First-principles data

1. Y2ZnFe3 (R-3m, No. 166): MS1 net magnetization 0.83 Bohr magnetons per atom
2. TiAu4 (I4/m, No. 87): BEEF-vdW mean atomic volume 17.8 Å3/atom
3. KScSTe (R3m, No. 160): DFT (r2SCAN) calculated band gap Eg 1.06 eV
4. Rb2Na2MgZn3P4 (Fmm2, No. 42): r2SCAN+D4 effective mass of electrons 0.17 m₀
5. In5Cl2Br3 (C2/m, No. 12): DFT-PBEsol (remark: doubtful) hole conductivity effective mass (directional harmonic mean) 0.232 m₀
6. LiBa4AgC2O10 (I-42m, No. 121): DFT (r2SCAN) formation enthalpy -2.26 eV atom⁻¹
7. Cs2PbClI3Br2 (Fmm2, No. 42): DFT (r2SCAN) formation enthalpy -1.31 eV atom⁻¹
8. Na2YSbSe4 (P2/m, No. 10): hybrid DFT (HSE06) calculated direct band gap 1.927 eV